r2SCAN+rVV10 run on N2H4 adsorbed on germanium (100)-(2×1) with one OH and one H on every dimer, the OH groups lined up on the same side of the row, molecularly adsorbed at 0.78 per nm² (remark: not checked against measurements) finished: E_ads (negative for stable adsorption) = -0.85 eV
RPBE-D3//r2SCAN+rVV10 run on HBr on hydroxylated MgO(111) (13.1 μ-OH per nm²), molecularly adsorbed at 1.09 per nm² (remark: not checked against measurements; at best metastable, as a reacted form is lower in r2SCAN+rVV10) finished: E_ads (negative for stable adsorption) = -0.24 eV
optB88-vdW//rev-vdW-DF2 run on CH3 adsorbed on Si-terminated IrSi(011) (axes b < a < c) precovered with 8.9 CH3 per nm², cell cross-section 1.57 nm^2 (remark: the same calculation in rev-vdW-DF2 missed its lab check on clean surfaces; the layer has a lower arrangement that the search missed) finished: adsorption energy (negative values indicate binding) = -1.39 eV, ΔE_ads relative to the clean surface (positive = weaker adsorption) = 1.27 eV
rev-vdW-DF2 run on PF3 on the Si-terminated (110) surface of Mo5Si3 (remark: this method missed its lab check) finished: adsorption energy (negative values indicate binding) = -1.23 eV, formation energy taking HF(g), PH3(g) and H2(g) as reference states = -2.63 eV
rev-vdW-DF2 run on HF on the Al-terminated (10-11) surface of Ni2Al3 (remark: this method missed its lab check) finished: adsorption energy (negative values indicate binding) = -0.38 eV
rev-vdW-DF2//r2SCAN+rVV10 run on ethanethiol molecule adsorbed on the clean (110) surface of InAs, molecularly adsorbed at 0.64 per nm² (remark: the same calculation in r2SCAN+rVV10 missed its lab check) finished: E_ads (negative for stable adsorption) = -0.83 eV
ωB97M-V//r2SCAN+rVV10 run on CoCp2 adsorbed on amorphous Al2O3 with 7.2 F per nm², molecularly adsorbed at 0.90 per nm² (remark: not checked against measurements; one small patch, and a learned potential made the glass; the surface is metastable, as it has a lower form) finished: E_ads (negative for stable adsorption) = -1.22 eV
r2SCAN+rVV10 run on Si2Cl6 adsorbed at a hydroxylated wurtzite ZnO(0001) surface bearing 5.6 OH in bridging sites per nm², molecularly adsorbed at 0.92 per nm² (remark: not checked against measurements; the slab has an unscreened polarization field; at best metastable, as a reacted form is lower in r2SCAN+rVV10; a bond of the surface opens) finished: E_ads (negative for stable adsorption) = -2.20 eV